- Y2Re2C3 [C2/m]: r2SCAN meta-GGA ΔHf -0.43 eV/atom
- CaAs9 [R-3m]: r2SCAN meta-GGA ΔHf -0.04 eV/atom
- K3BiS3 [P213]: DFT (PBEsol) ΔHf -0.97 eV/atom
- K2TlAsOS2 [Cm]: r2SCAN meta-GGA ΔHf -1.06 eV/atom